Relaxed structures from a DFT study of C2H4 adsorbed on hydroxylated β-Ga2O3(010), with 5.8 terminal OH and 5.8 bridging OH per nm²

They can include metastable forms and reference structures, such as a clean host or a free molecule. Learned potentials proposed many of the starting structures, and made any amorphous part.

A slab (C2Ga48H36O88), relaxed in r2SCAN+rVV10 with the first 64 atoms held:
174
Lattice="11.595 0 0 -2.9132 11.8541 0 0 0 33" pbc="T T F"
H 0.086 2.013 5
H 5.877 2.017 5.003
H 3.481 5.823 5.08
H 9.279 5.826 5.08
H 0.776 6.104 5.14
H 6.575 6.106 5.142
H 3.143 9.469 5.338
H 8.938 9.467 5.337
O 2.661 6.245 5.365
O 8.458 6.245 5.366
O -0.102 5.953 5.536
O 5.697 5.956 5.538
O 2.764 10.25 5.752
O 8.56 10.249 5.751
O -0.211 1.915 5.909
O 5.583 1.913 5.912
H -0.789 7.461 6.334
H 5.008 7.463 6.335
H 4.661 0.448 6.402
H 10.461 0.448 6.402
H -1.98 11.414 6.382
H 3.818 11.414 6.382
H 4.384 3.201 6.571
H 10.173 3.206 6.567
Ga 0.117 4.928 7.009
Ga 5.914 4.929 7.009
Ga 2.827 6.977 6.999
Ga 8.624 6.977 7
O 1.466 0.061 7.066
O 7.263 0.061 7.067
O -1.32 7.886 7.054
O 4.476 7.888 7.054
O 1.3 11.826 7.138
O 7.098 11.827 7.137
O 1.547 3.789 7.156
O 7.344 3.789 7.156
O 4.306 3.982 7.152
O 10.102 3.982 7.155
O 1.374 8.075 7.207
O 7.172 8.075 7.207
Ga 1.709 9.922 7.244
Ga 7.506 9.922 7.244
Ga 1.116 1.959 7.26
Ga 6.912 1.959 7.261
Ga 2.921 4.041 8.534
Ga 8.717 4.042 8.535
Ga 4.236 1.048 8.644
Ga 10.034 1.049 8.644
O 2.686 2.036 8.598
O 8.483 2.036 8.598
O 0.06 5.902 8.586
O 5.857 5.903 8.587
O 2.857 5.961 8.554
O 8.654 5.961 8.554
Ga -0.029 7.827 8.558
Ga 5.768 7.827 8.558
O 0.17 9.835 8.603
O 5.967 9.835 8.604
Ga -1.381 10.825 8.586
Ga 4.416 10.825 8.587
O 2.834 9.941 8.747
O 8.632 9.941 8.747
O 0.025 1.931 8.768
O 5.823 1.93 8.769
O 9.946 3.982 10.049
O -1.292 7.882 10.039
O 4.507 7.876 10.043
O 1.543 3.848 10.137
O 7.338 3.852 10.133
O 4.151 3.983 10.052
Ga -0.034 4.838 10.07
Ga 5.762 4.848 10.082
Ga 2.897 7.001 10.072
Ga 8.697 7.003 10.072
O 1.329 8.012 10.136
O 7.128 8.011 10.142
O 4.276 0.046 10.185
O 10.073 0.047 10.187
Ga 1.329 1.872 10.222
Ga 7.127 1.874 10.214
Ga 1.545 9.989 10.207
Ga 7.348 9.99 10.214
O -1.403 11.816 10.156
O 4.395 11.818 10.152
O 8.574 2.061 11.65
Ga 2.992 4.043 11.575
Ga 8.78 4.052 11.565
O 0.048 5.901 11.572
O 5.843 5.894 11.598
O 2.817 5.961 11.591
O 8.611 5.968 11.594
Ga -0.129 7.818 11.566
Ga 5.673 7.811 11.57
O 0.087 9.806 11.642
O 5.895 9.794 11.646
Ga 4.351 1.064 11.724
Ga 10.154 1.066 11.728
O 0.176 1.921 11.748
O 5.963 1.934 11.742
O 2.776 2.059 11.656
O 2.706 9.936 11.737
O 8.504 9.938 11.749
Ga -1.482 10.816 11.712
Ga 4.322 10.799 11.692
O 4.284 3.987 13.024
O 10.084 4.005 13.004
O -1.421 7.855 13.018
O 4.385 7.87 13.017
Ga 0.079 4.89 13.092
Ga 5.866 4.879 13.128
Ga 2.8 6.982 13.12
Ga 8.594 6.959 13.142
O 1.236 7.956 13.144
O 4.279 0.032 13.245
O 10.072 0.03 13.247
Ga 7.223 1.902 13.22
O 1.631 3.901 13.186
O 7.436 3.912 13.166
O 7.037 7.946 13.186
Ga 1.434 9.956 13.216
Ga 7.24 9.958 13.237
O 4.38 11.825 13.227
Ga 1.426 1.896 13.264
O -1.428 11.828 13.264
Ga 9.004 3.995 14.53
Ga 5.486 7.848 14.542
Ga -0.306 7.853 14.529
O 2.825 2.155 14.623
O 8.587 2.153 14.615
Ga 3.189 4.013 14.551
O 2.831 5.922 14.637
O 0.097 5.964 14.602
O 0.046 9.698 14.586
O 5.834 9.71 14.602
O 0.051 1.947 14.67
O 5.9 1.962 14.718
O 5.863 5.939 14.651
O 8.647 5.889 14.678
O 2.739 9.883 14.734
O 8.537 9.908 14.748
Ga 4.254 1.034 14.803
Ga 10.025 1.028 14.805
Ga -1.399 10.805 14.809
Ga 4.381 10.806 14.768
H -0.05 2.752 15.219
H -0.342 5.466 15.334
H 6.459 1.619 15.444
H 5.348 5.474 15.364
H 3.328 6.398 15.357
H 9.172 6.398 15.364
H 2.191 10.3 15.439
H 8.002 10.314 15.471
O 10.375 4.03 15.833
O 4.238 4.303 16.041
O -1.369 7.53 16.017
O 4.428 7.565 16.03
H 6.906 3.903 16.165
O 4.452 0.007 16.285
O 10.186 0 16.284
O 4.385 11.799 16.294
H -1.748 8.31 16.431
H 4.014 8.352 16.393
O -1.201 11.526 16.445
H 4.559 3.524 16.502
H 0.94 0.178 16.722
H 10.033 3.996 16.732
H 0.651 11.712 16.664
H 3.519 11.734 16.727
H 6.401 11.705 16.679
C 7.299 4.063 17.166
H 8.006 2.091 17.411
H 7.151 5.055 17.579
C 7.875 3.078 17.846
H 8.226 3.223 18.861

A slab (C2Ga48H36O88), relaxed in r2SCAN+rVV10 with the first 64 atoms held:
174
Lattice="11.595 0 0 -2.9132 11.8541 0 0 0 33" pbc="T T F"
H 0.086 2.013 5
H 5.877 2.017 5.003
H 3.481 5.823 5.08
H 9.279 5.826 5.08
H 0.776 6.104 5.14
H 6.575 6.106 5.142
H 3.143 9.469 5.338
H 8.938 9.467 5.337
O 2.661 6.245 5.365
O 8.458 6.245 5.366
O -0.102 5.953 5.536
O 5.697 5.956 5.538
O 2.764 10.25 5.752
O 8.56 10.249 5.751
O -0.211 1.915 5.909
O 5.583 1.913 5.912
H -0.789 7.461 6.334
H 5.008 7.463 6.335
H 4.661 0.448 6.402
H 10.461 0.448 6.402
H -1.98 11.414 6.382
H 3.818 11.414 6.382
H 4.384 3.201 6.571
H 10.173 3.206 6.567
Ga 0.117 4.928 7.009
Ga 5.914 4.929 7.009
Ga 2.827 6.977 6.999
Ga 8.624 6.977 7
O 1.466 0.061 7.066
O 7.263 0.061 7.067
O -1.32 7.886 7.054
O 4.476 7.888 7.054
O 1.3 11.826 7.138
O 7.098 11.827 7.137
O 1.547 3.789 7.156
O 7.344 3.789 7.156
O 4.306 3.982 7.152
O 10.102 3.982 7.155
O 1.374 8.075 7.207
O 7.172 8.075 7.207
Ga 1.709 9.922 7.244
Ga 7.506 9.922 7.244
Ga 1.116 1.959 7.26
Ga 6.912 1.959 7.261
Ga 2.921 4.041 8.534
Ga 8.717 4.042 8.535
Ga 4.236 1.048 8.644
Ga 10.034 1.049 8.644
O 2.686 2.036 8.598
O 8.483 2.036 8.598
O 0.06 5.902 8.586
O 5.857 5.903 8.587
O 2.857 5.961 8.554
O 8.654 5.961 8.554
Ga -0.029 7.827 8.558
Ga 5.768 7.827 8.558
O 0.17 9.835 8.603
O 5.967 9.835 8.604
Ga -1.381 10.825 8.586
Ga 4.416 10.825 8.587
O 2.834 9.941 8.747
O 8.632 9.941 8.747
O 0.025 1.931 8.768
O 5.823 1.93 8.769
O 9.947 3.979 10.047
O -1.294 7.88 10.039
O 4.504 7.88 10.04
O 1.543 3.847 10.134
O 7.338 3.848 10.133
O 4.149 3.978 10.05
Ga -0.034 4.836 10.066
Ga 5.761 4.838 10.069
Ga 2.898 7.002 10.074
Ga 8.694 7.002 10.073
O 1.33 8.013 10.139
O 7.128 8.015 10.139
O 4.276 0.047 10.188
O 10.073 0.049 10.188
Ga 1.33 1.869 10.219
Ga 7.128 1.868 10.22
Ga 1.55 9.991 10.213
Ga 7.348 9.993 10.212
O -1.4 11.814 10.157
O 4.395 11.814 10.158
Ga 2.987 4.042 11.571
Ga 8.779 4.043 11.56
O 0.048 5.902 11.566
O 5.844 5.902 11.569
O 2.814 5.96 11.593
O 8.611 5.961 11.593
Ga -0.128 7.818 11.564
Ga 5.672 7.819 11.565
O 0.091 9.797 11.649
O 5.889 9.801 11.647
Ga 4.355 1.063 11.731
Ga 10.152 1.066 11.733
O 0.174 1.923 11.741
O 5.969 1.925 11.742
O 2.778 2.059 11.659
O 8.573 2.06 11.659
O 2.708 9.937 11.746
O 8.506 9.943 11.745
Ga -1.476 10.813 11.713
Ga 4.319 10.811 11.713
O 4.282 4.013 13.017
O 10.085 4.008 13
O -1.413 7.846 13.021
O 4.383 7.849 13.02
Ga 0.082 4.885 13.079
Ga 5.871 4.894 13.089
Ga 2.803 6.953 13.138
Ga 8.596 6.961 13.136
O 4.265 0.025 13.248
O 1.638 3.909 13.174
O 7.43 3.911 13.173
O 1.248 7.942 13.166
O 7.043 7.949 13.156
Ga 1.446 9.954 13.232
Ga 7.241 9.959 13.229
O 10.063 0.032 13.254
Ga 1.418 1.896 13.255
Ga 7.206 1.894 13.259
O -1.435 11.827 13.266
O 4.362 11.825 13.263
Ga 3.199 3.995 14.549
Ga 8.997 3.996 14.51
Ga -0.291 7.846 14.527
Ga 5.499 7.852 14.53
O 0.02 1.979 14.627
O 5.828 1.951 14.648
O 2.791 2.159 14.628
O 8.58 2.164 14.632
O 0.103 5.943 14.601
O 5.918 5.965 14.604
O 0.043 9.695 14.586
O 5.842 9.696 14.588
O 2.865 5.893 14.682
O 8.658 5.895 14.677
O 2.74 9.893 14.746
O 8.539 9.882 14.736
Ga 4.215 1.017 14.812
Ga 10.011 1.029 14.816
Ga -1.406 10.796 14.808
Ga 4.394 10.801 14.809
H -0.034 2.767 15.197
H 5.733 2.756 15.196
H -0.365 5.458 15.32
H 5.472 5.463 15.329
H 3.397 6.405 15.362
H 9.194 6.393 15.36
H 2.206 10.308 15.464
H 8.006 10.29 15.458
O 4.607 4.037 15.829
O 10.308 4.049 15.875
O -1.32 7.51 16.036
O 4.445 7.522 16.027
O 10.246 0.013 16.291
O 1.505 11.852 16.289
H 4.053 8.305 16.424
O -1.266 11.532 16.444
O 4.569 11.53 16.443
H -1.691 8.29 16.459
H 0.798 0.037 16.733
H 6.67 0.116 16.725
H 4.325 3.996 16.745
H 0.627 11.693 16.679
H 6.458 11.704 16.687
H 9.992 4.026 16.782
H 0.824 2.789 17.168
H 0.873 5.259 17.199
C 1.722 3.339 17.424
C 1.747 4.668 17.443
H 2.584 2.731 17.676
H 2.636 5.228 17.719

A slab (C2Ga48H36O88), relaxed in r2SCAN+rVV10 with the first 64 atoms held:
174
Lattice="11.595 0 0 -2.9132 11.8541 0 0 0 33" pbc="T T F"
H 0.086 2.013 5
H 5.877 2.017 5.003
H 3.481 5.823 5.08
H 9.279 5.826 5.08
H 0.776 6.104 5.14
H 6.575 6.106 5.142
H 3.143 9.469 5.338
H 8.938 9.467 5.337
O 2.661 6.245 5.365
O 8.458 6.245 5.366
O -0.102 5.953 5.536
O 5.697 5.956 5.538
O 2.764 10.25 5.752
O 8.56 10.249 5.751
O -0.211 1.915 5.909
O 5.583 1.913 5.912
H -0.789 7.461 6.334
H 5.008 7.463 6.335
H 4.661 0.448 6.402
H 10.461 0.448 6.402
H -1.98 11.414 6.382
H 3.818 11.414 6.382
H 4.384 3.201 6.571
H 10.173 3.206 6.567
Ga 0.117 4.928 7.009
Ga 5.914 4.929 7.009
Ga 2.827 6.977 6.999
Ga 8.624 6.977 7
O 1.466 0.061 7.066
O 7.263 0.061 7.067
O -1.32 7.886 7.054
O 4.476 7.888 7.054
O 1.3 11.826 7.138
O 7.098 11.827 7.137
O 1.547 3.789 7.156
O 7.344 3.789 7.156
O 4.306 3.982 7.152
O 10.102 3.982 7.155
O 1.374 8.075 7.207
O 7.172 8.075 7.207
Ga 1.709 9.922 7.244
Ga 7.506 9.922 7.244
Ga 1.116 1.959 7.26
Ga 6.912 1.959 7.261
Ga 2.921 4.041 8.534
Ga 8.717 4.042 8.535
Ga 4.236 1.048 8.644
Ga 10.034 1.049 8.644
O 2.686 2.036 8.598
O 8.483 2.036 8.598
O 0.06 5.902 8.586
O 5.857 5.903 8.587
O 2.857 5.961 8.554
O 8.654 5.961 8.554
Ga -0.029 7.827 8.558
Ga 5.768 7.827 8.558
O 0.17 9.835 8.603
O 5.967 9.835 8.604
Ga -1.381 10.825 8.586
Ga 4.416 10.825 8.587
O 2.834 9.941 8.747
O 8.632 9.941 8.747
O 0.025 1.931 8.768
O 5.823 1.93 8.769
O 4.15 3.978 10.047
O 9.948 3.978 10.047
O -1.294 7.879 10.04
O 4.504 7.88 10.04
O 1.542 3.847 10.133
O 7.339 3.847 10.134
Ga -0.035 4.838 10.068
Ga 5.762 4.837 10.068
Ga 2.897 7.002 10.074
Ga 8.694 7.002 10.074
O 1.33 8.014 10.14
O 7.128 8.014 10.139
O 4.276 0.047 10.188
O 10.073 0.049 10.188
Ga 1.33 1.869 10.22
Ga 7.128 1.868 10.221
Ga 1.55 9.992 10.213
Ga 7.348 9.993 10.212
O -1.401 11.814 10.157
O 4.396 11.813 10.158
Ga 2.984 4.042 11.563
Ga 8.783 4.041 11.562
O 0.049 5.902 11.569
O 5.847 5.902 11.567
O 2.814 5.96 11.593
O 8.612 5.959 11.593
Ga -0.128 7.818 11.564
Ga 5.671 7.819 11.564
O 0.091 9.798 11.649
O 5.888 9.8 11.648
Ga 4.354 1.065 11.731
Ga 10.152 1.064 11.733
O 0.173 1.923 11.744
O 5.971 1.921 11.744
O 2.777 2.059 11.657
O 8.574 2.06 11.66
O 2.708 9.938 11.746
O 8.506 9.941 11.744
Ga -1.477 10.814 11.714
Ga 4.319 10.812 11.714
O 4.294 4.007 12.996
O 10.089 4.008 13.002
O -1.413 7.844 13.02
O 4.382 7.845 13.019
Ga 0.084 4.89 13.086
Ga 5.88 4.895 13.087
Ga 2.801 6.953 13.14
Ga 8.596 6.958 13.137
O 4.264 0.027 13.248
O 1.64 3.91 13.172
O 7.434 3.908 13.174
O 1.246 7.943 13.167
O 7.042 7.944 13.157
Ga 1.444 9.956 13.232
Ga 7.239 9.956 13.228
O 10.064 0.03 13.254
Ga 1.412 1.898 13.258
Ga 7.206 1.893 13.263
O -1.437 11.828 13.266
O 4.362 11.825 13.266
Ga 3.225 3.991 14.524
Ga 9.002 3.993 14.513
Ga -0.296 7.849 14.529
Ga 5.498 7.848 14.53
O 0.024 1.97 14.646
O 2.79 2.161 14.625
O 8.584 2.161 14.635
O 0.106 5.948 14.611
O 5.91 5.957 14.607
O 0.04 9.697 14.586
O 5.84 9.693 14.585
O 5.826 1.954 14.653
O 2.863 5.884 14.679
O 8.657 5.889 14.676
O 2.738 9.894 14.744
O 8.536 9.877 14.733
Ga 4.214 1.018 14.813
Ga 10.013 1.022 14.819
Ga -1.411 10.796 14.808
Ga 4.393 10.797 14.81
H -0.055 2.76 15.215
H 5.731 2.754 15.209
H -0.375 5.47 15.328
H 5.466 5.461 15.337
H 3.392 6.393 15.363
H 9.186 6.394 15.361
H 2.203 10.306 15.463
H 8 10.286 15.453
O 4.584 4.036 15.839
O 10.331 4.048 15.861
O -1.344 7.516 16.026
O 4.441 7.522 16.022
O 1.496 11.844 16.286
O 7.327 11.844 16.286
H -1.727 8.296 16.437
H 4.052 8.303 16.425
O -1.295 11.538 16.443
O 4.567 11.526 16.444
H 1.238 4.415 16.641
H 6.672 0.117 16.726
H 4.227 3.954 16.73
H 0.623 11.685 16.683
H 6.452 11.686 16.684
H -2.165 11.848 16.733
H 10.052 3.981 16.777
H 1.911 2.089 17.157
C 1.773 4.162 17.551
C 2.118 2.91 17.836
H 1.989 4.989 18.218
H 2.631 2.664 18.76

A slab (C2Ga48H36O88), relaxed in r2SCAN+rVV10 with the first 64 atoms held:
174
Lattice="11.595 0 0 -2.9132 11.8541 0 0 0 33" pbc="T T F"
H 0.086 2.013 5
H 5.877 2.017 5.003
H 3.481 5.823 5.08
H 9.279 5.826 5.08
H 0.776 6.104 5.14
H 6.575 6.106 5.142
H 3.143 9.469 5.338
H 8.938 9.467 5.337
O 2.661 6.245 5.365
O 8.458 6.245 5.366
O -0.102 5.953 5.536
O 5.697 5.956 5.538
O 2.764 10.25 5.752
O 8.56 10.249 5.751
O -0.211 1.915 5.909
O 5.583 1.913 5.912
H -0.789 7.461 6.334
H 5.008 7.463 6.335
H 4.661 0.448 6.402
H 10.461 0.448 6.402
H -1.98 11.414 6.382
H 3.818 11.414 6.382
H 4.384 3.201 6.571
H 10.173 3.206 6.567
Ga 0.117 4.928 7.009
Ga 5.914 4.929 7.009
Ga 2.827 6.977 6.999
Ga 8.624 6.977 7
O 1.466 0.061 7.066
O 7.263 0.061 7.067
O -1.32 7.886 7.054
O 4.476 7.888 7.054
O 1.3 11.826 7.138
O 7.098 11.827 7.137
O 1.547 3.789 7.156
O 7.344 3.789 7.156
O 4.306 3.982 7.152
O 10.102 3.982 7.155
O 1.374 8.075 7.207
O 7.172 8.075 7.207
Ga 1.709 9.922 7.244
Ga 7.506 9.922 7.244
Ga 1.116 1.959 7.26
Ga 6.912 1.959 7.261
Ga 2.921 4.041 8.534
Ga 8.717 4.042 8.535
Ga 4.236 1.048 8.644
Ga 10.034 1.049 8.644
O 2.686 2.036 8.598
O 8.483 2.036 8.598
O 0.06 5.902 8.586
O 5.857 5.903 8.587
O 2.857 5.961 8.554
O 8.654 5.961 8.554
Ga -0.029 7.827 8.558
Ga 5.768 7.827 8.558
O 0.17 9.835 8.603
O 5.967 9.835 8.604
Ga -1.381 10.825 8.586
Ga 4.416 10.825 8.587
O 2.834 9.941 8.747
O 8.632 9.941 8.747
O 0.025 1.931 8.768
O 5.823 1.93 8.769
O 9.947 3.978 10.047
O -1.294 7.88 10.039
O 4.504 7.88 10.04
O 1.542 3.847 10.134
O 7.338 3.847 10.133
O 4.149 3.978 10.05
Ga -0.035 4.835 10.066
Ga 5.76 4.837 10.068
Ga 2.897 7.001 10.075
Ga 8.694 7.002 10.073
O 1.33 8.013 10.139
O 7.127 8.014 10.138
O 4.276 0.047 10.187
O 10.072 0.049 10.188
Ga 1.33 1.869 10.219
Ga 7.127 1.868 10.221
Ga 1.549 9.991 10.212
Ga 7.347 9.993 10.212
O -1.4 11.814 10.157
O 4.395 11.813 10.158
Ga 2.986 4.041 11.571
Ga 8.779 4.042 11.56
O 0.047 5.901 11.566
O 5.844 5.901 11.569
O 2.813 5.959 11.594
O 8.611 5.96 11.593
Ga -0.128 7.817 11.563
Ga 5.671 7.818 11.565
O 0.091 9.797 11.648
O 5.888 9.8 11.647
Ga 4.354 1.063 11.73
Ga 10.151 1.065 11.732
O 0.173 1.922 11.741
O 5.969 1.924 11.743
O 2.777 2.058 11.658
O 8.573 2.06 11.659
O 2.708 9.936 11.745
O 8.505 9.941 11.744
Ga -1.477 10.813 11.713
Ga 4.319 10.811 11.713
O 4.282 4.012 13.016
O 10.085 4.008 13
O -1.414 7.845 13.02
O 4.382 7.846 13.021
Ga 0.082 4.886 13.079
Ga 5.871 4.893 13.089
Ga 2.802 6.95 13.142
Ga 8.595 6.96 13.137
O 4.265 0.024 13.246
O 1.637 3.908 13.174
O 7.429 3.91 13.174
O 1.247 7.941 13.166
O 7.042 7.947 13.156
Ga 1.445 9.953 13.231
Ga 7.24 9.957 13.228
O 10.062 0.03 13.253
Ga 1.416 1.896 13.255
Ga 7.205 1.893 13.26
O -1.437 11.826 13.266
O 4.362 11.824 13.263
Ga 3.201 3.992 14.549
Ga 8.996 3.994 14.509
Ga -0.293 7.847 14.527
Ga 5.498 7.85 14.53
O 0.017 1.978 14.629
O 2.792 2.156 14.623
O 8.58 2.162 14.632
O 0.102 5.945 14.601
O 5.916 5.963 14.604
O 0.043 9.695 14.585
O 5.841 9.694 14.587
O 5.828 1.949 14.65
O 2.862 5.889 14.686
O 8.658 5.892 14.677
O 2.74 9.892 14.745
O 8.538 9.879 14.733
Ga 4.215 1.014 14.811
Ga 10.01 1.026 14.816
Ga -1.408 10.795 14.807
Ga 4.393 10.799 14.809
H -0.056 2.777 15.183
H 5.731 2.754 15.199
H -0.368 5.464 15.321
H 5.471 5.462 15.33
H 3.394 6.4 15.366
H 9.191 6.392 15.361
H 2.205 10.306 15.464
H 8.004 10.283 15.456
O 4.606 4.036 15.829
O 10.313 4.045 15.87
O -1.325 7.511 16.034
O 4.444 7.52 16.027
O 10.246 0.011 16.291
O 1.501 11.848 16.288
H 4.052 8.302 16.426
O -1.274 11.527 16.445
O 4.569 11.53 16.442
H -1.694 8.291 16.457
H 0.783 0.016 16.736
H 6.672 0.118 16.724
H 4.314 3.999 16.743
H 0.624 11.686 16.677
H 6.458 11.701 16.688
H 10.006 3.981 16.779
H 0.932 2.594 17.095
H 0.84 5.065 17.157
C 1.77 3.191 17.433
C 1.723 4.519 17.467
H 2.642 2.627 17.748
H 2.555 5.119 17.819

A slab (C2Ga48H36O88), relaxed in r2SCAN+rVV10 with the first 64 atoms held:
174
Lattice="11.595 0 0 -2.9132 11.8541 0 0 0 33" pbc="T T F"
H 0.086 2.013 5
H 5.877 2.017 5.003
H 3.481 5.823 5.08
H 9.279 5.826 5.08
H 0.776 6.104 5.14
H 6.575 6.106 5.142
H 3.143 9.469 5.338
H 8.938 9.467 5.337
O 2.661 6.245 5.365
O 8.458 6.245 5.366
O -0.102 5.953 5.536
O 5.697 5.956 5.538
O 2.764 10.25 5.752
O 8.56 10.249 5.751
O -0.211 1.915 5.909
O 5.583 1.913 5.912
H -0.789 7.461 6.334
H 5.008 7.463 6.335
H 4.661 0.448 6.402
H 10.461 0.448 6.402
H -1.98 11.414 6.382
H 3.818 11.414 6.382
H 4.384 3.201 6.571
H 10.173 3.206 6.567
Ga 0.117 4.928 7.009
Ga 5.914 4.929 7.009
Ga 2.827 6.977 6.999
Ga 8.624 6.977 7
O 1.466 0.061 7.066
O 7.263 0.061 7.067
O -1.32 7.886 7.054
O 4.476 7.888 7.054
O 1.3 11.826 7.138
O 7.098 11.827 7.137
O 1.547 3.789 7.156
O 7.344 3.789 7.156
O 4.306 3.982 7.152
O 10.102 3.982 7.155
O 1.374 8.075 7.207
O 7.172 8.075 7.207
Ga 1.709 9.922 7.244
Ga 7.506 9.922 7.244
Ga 1.116 1.959 7.26
Ga 6.912 1.959 7.261
Ga 2.921 4.041 8.534
Ga 8.717 4.042 8.535
Ga 4.236 1.048 8.644
Ga 10.034 1.049 8.644
O 2.686 2.036 8.598
O 8.483 2.036 8.598
O 0.06 5.902 8.586
O 5.857 5.903 8.587
O 2.857 5.961 8.554
O 8.654 5.961 8.554
Ga -0.029 7.827 8.558
Ga 5.768 7.827 8.558
O 0.17 9.835 8.603
O 5.967 9.835 8.604
Ga -1.381 10.825 8.586
Ga 4.416 10.825 8.587
O 2.834 9.941 8.747
O 8.632 9.941 8.747
O 0.025 1.931 8.768
O 5.823 1.93 8.769
O 9.947 3.978 10.047
O -1.283 7.879 10.043
O 1.545 3.852 10.135
O 7.336 3.857 10.121
O 4.146 3.989 10.053
Ga -0.035 4.832 10.063
Ga 5.758 4.853 10.081
Ga 2.909 6.995 10.081
Ga 8.696 7.015 10.065
O 4.516 7.874 10.074
O 1.337 8.006 10.136
O 7.125 8.009 10.146
O 4.388 11.819 10.149
O 4.281 0.039 10.185
O 10.068 0.048 10.188
Ga 1.331 1.868 10.22
Ga 7.125 1.877 10.21
Ga 1.554 9.984 10.211
Ga 7.34 9.984 10.209
O -1.397 11.812 10.155
O 2.768 2.053 11.646
O 8.569 2.068 11.638
Ga 2.976 4.048 11.57
Ga 8.769 4.058 11.551
O 0.073 5.891 11.566
O 5.837 5.893 11.599
O 2.848 5.98 11.618
O 8.617 5.971 11.581
Ga -0.101 7.803 11.56
Ga 5.671 7.811 11.629
O 5.893 9.794 11.637
Ga 4.346 1.066 11.719
Ga 10.149 1.079 11.723
O 0.169 1.931 11.738
O 5.946 1.958 11.726
O 0.097 9.789 11.652
O 2.723 9.904 11.741
O 8.502 9.941 11.734
Ga -1.477 10.8 11.702
Ga 4.324 10.801 11.69
O 4.253 3.963 13.012
O 10.076 4.027 13.004
O -1.379 7.795 13.012
O 7.433 3.918 13.128
Ga 0.077 4.884 13.081
Ga 5.84 4.853 13.11
Ga 8.605 6.961 13.126
O 4.284 0.018 13.232
O 7.264 0.001 13.201
Ga 7.202 1.916 13.207
O 1.606 3.874 13.183
Ga 2.872 7 13.161
O 4.471 7.839 13.185
O 1.266 7.936 13.18
O 7.057 7.94 13.192
Ga 1.449 9.942 13.224
Ga 7.24 10.002 13.221
O -1.435 11.818 13.25
O 10.091 0.071 13.26
Ga 1.412 1.881 13.252
Ga 3.194 3.974 14.548
Ga 8.966 4.005 14.5
Ga -0.317 7.875 14.538
O 5.84 9.815 14.511
O 2.81 2.124 14.609
O 8.561 2.176 14.603
O 5.752 5.823 14.641
O 0.055 9.704 14.598
O 8.613 9.806 14.605
O 0.046 1.93 14.688
O 5.871 1.988 14.706
O 0.141 5.935 14.654
O 2.748 5.891 14.662
O 8.612 5.895 14.672
Ga 5.721 7.854 14.681
O 2.758 9.86 14.729
Ga 4.373 10.831 14.747
Ga 4.25 1.013 14.792
Ga 9.998 1.04 14.828
Ga -1.415 10.799 14.795
H 1.81 5.946 14.946
H -0.034 2.738 15.228
H -0.386 5.44 15.342
H 6.441 1.631 15.421
H 5.259 5.339 15.354
H 9.146 6.396 15.359
H 8.161 9.6 15.477
H 2.211 10.237 15.452
O 10.318 4.067 15.835
O -1.375 7.498 16.012
O 4.168 4.237 16.088
O 7.214 0.015 16.249
O 4.431 0.011 16.289
H 4.562 3.434 16.438
O -1.24 11.537 16.424
O 9.979 0.273 16.463
H -1.77 8.237 16.486
H 1.02 0.365 16.609
C 5.969 7.744 16.643
H 0.622 11.709 16.647
H 9.044 0.251 16.735
H 3.437 11.767 16.681
H 10.042 4.016 16.753
H 6.747 6.989 16.796
O 7.608 9.52 16.985
H 7.526 10.502 16.957
H 5.054 7.314 17.066
H 5.568 9.785 17.234
C 6.323 9.008 17.39
H 6.375 8.812 18.468
